According to r2SCAN, an O atom (bonded to 1 In and 2 Ga; 2.80 Å from the defect) at interstitial H (charge +1; as a hydroxyl; nearest metals Ga at 2.5 Å, Ga at 2.5 Å, In at 2.6 Å, Ga at 2.7 Å and In at 3.1 Å) in amorphous In-Ga-Zn oxide (In:Ga:Zn = 2:2:1) (remark: not checked against measurements; a learned potential made the glass; without the cell's charged background, about 0.2 eV higher per unit of positive charge; with the core hole its sign may differ) has an O 1s XPS binding energy shift (initial-state approximation) referenced to the mean of all O sites in the defect-free film of 0.49 eV and an initial-state O 1s core-level binding energy shift relative to the same atom in the defect-free structure of 0.28 eV.

At the r2SCAN level, an O atom (bonded to 1 Ga and 3 Zn; 3.13 Å from the defect) at interstitial H (charge -1; as a hydroxyl; nearest metals Zn at 2.5 Å, Zn at 2.5 Å, Zn at 2.6 Å, Zn at 2.6 Å and Zn at 3.1 Å) in amorphous gallium-zinc oxide (1:5 Ga:Zn) (remark: not checked against measurements; a learned potential made the glass; metals trap two of the electrons, and in HSE06 such forms are almost never as stable as charge +1; includes a lasting rearrangement of the glass; without the cell's charged background, about 0.2 eV higher per unit of positive charge; with the core hole its sign may differ) shows an O 1s XPS binding energy shift (initial-state approximation) referenced to the mean of all O sites in the defect-free film of -0.22 eV and an initial-state O 1s core-level binding energy shift relative to the same atom in the defect-free structure of -0.60 eV.

At the r2SCAN level, an O atom (bonded to 3 In; 3.85 Å from the defect) at interstitial H (charge -1; as H on metal; nearest metals Ga at 1.6 Å, Zn at 1.7 Å, Ga at 3.1 Å, Ga at 3.1 Å and Ga at 3.1 Å) in low-density a-InGaZnO$_{4}$ model with ρ = 5.53 g·cm⁻³ (remark: not checked against measurements; a learned potential made the glass; usually not the lowest form at this charge; without the cell's charged background, about 0.2 eV higher per unit of positive charge; with the core hole its sign may differ) shows an O 1s XPS binding energy shift (initial-state approximation) referenced to the mean of all O sites in the defect-free film of -0.87 eV and an initial-state O 1s core-level binding energy shift relative to the same atom in the defect-free structure of -0.11 eV.

According to r2SCAN, an O atom (bonded to 2 In, 1 Ga and 1 Zn; to 1 In, 1 Ga and 1 Zn without the defect; 3.57 Å from the defect) at an O vacancy holding one H (charge -1; as H on metal; the missing O was bonded to 2 In and 2 Zn; nearest metals Zn at 1.5 Å, Zn at 2.1 Å, In at 2.5 Å, In at 2.5 Å and In at 2.9 Å) in a-InGaZnO (In:Ga:Zn = 2:1:1) (remark: not checked against measurements; a learned potential made the glass; it may ionize in a larger cell; metals trap two of the electrons, and in HSE06 such forms are almost never as stable as charge +1; includes a lasting rearrangement of the glass; without the cell's charged background, about 0.2 eV higher per unit of positive charge; with the core hole its sign may differ) has an O 1s XPS binding energy shift (initial-state approximation) referenced to the mean of all O sites in the defect-free film of 0.37 eV and an initial-state O 1s core-level binding energy shift relative to the same atom in the defect-free structure of 0.43 eV.

At the PBEsol on HSE06+D3(BJ) geometries level, the model's only O atom bonded to one H and one Hf in the amorphous HfO2 in a stack of a-HfO$_{2}$/1L-MoS$_{2}$ heterostructure (remark: atoms' shifts narrowly missed their lab check; one small model of the interface) shows an initial-state contribution to the O 1s binding-energy shift, measured from the mean line inside amorphous HfO$_{2}$ of -0.53 eV.

According to r2SCAN, an O atom (bonded to 3 In and 1 Ga; 3.09 Å from the defect) at an O vacancy holding one H (charge +1; as H on metal; the missing O was bonded to 3 In; nearest metals In at 2.1 Å, In at 2.1 Å, In at 2.1 Å, Ga at 3.5 Å and In at 3.8 Å) in a-InGaZnO (In:Ga:Zn = 3:1:1) (remark: not checked against measurements; a learned potential made the glass; without the cell's charged background, about 0.2 eV higher per unit of positive charge; with the core hole its sign may differ) has an O 1s XPS binding energy shift (initial-state approximation) referenced to the mean of all O sites in the defect-free film of 0.52 eV and an initial-state O 1s core-level binding energy shift relative to the same atom in the defect-free structure of 0.22 eV.

According to r2SCAN, an O atom (bonded to 1 Ga and 3 Zn; 2.73 Å from the defect) at an O vacancy holding one H (charge -1; as H on metal; the missing O was bonded to 1 In, 2 Ga and 1 Zn; nearest metals Ga at 1.7 Å, Ga at 1.7 Å, Zn at 1.9 Å, In at 2.6 Å and Ga at 3.2 Å) in a-InGaZnO (In:Ga:Zn = 1:3:6) (remark: not checked against measurements; a learned potential made the glass; metals trap two of the electrons, and in HSE06 such forms are almost never as stable as charge +1; without the cell's charged background, about 0.2 eV higher per unit of positive charge; with the core hole its sign may differ) has an O 1s XPS binding energy shift (initial-state approximation) referenced to the mean of all O sites in the defect-free film of 0.52 eV and an initial-state O 1s core-level binding energy shift relative to the same atom in the defect-free structure of -0.12 eV.

At the r2SCAN level, an O atom (of a hydroxyl; neighbours Zn at 2.10 Å (which has 4 O), In at 2.28 Å (5 O), In at 2.36 Å (6 O); H at 0.998 Å; 1.0 Å from the defect) at interstitial H (charge +1; as a hydroxyl; nearest metals Zn at 2.5 Å, In at 2.6 Å, In at 2.7 Å, In at 3.1 Å and Ga at 3.2 Å) in a-InGaZnO (In:Ga:Zn = 5:1:6) (remark: not checked against measurements; a learned potential made the glass; without the cell's charged background, about 0.2 eV higher per unit of positive charge; with the core hole its sign may differ) shows an O 1s XPS binding energy shift (initial-state approximation) referenced to the mean of all O sites in the defect-free film of 0.69 eV and an initial-state O 1s core-level binding energy shift relative to the same atom in the defect-free structure of 1.06 eV.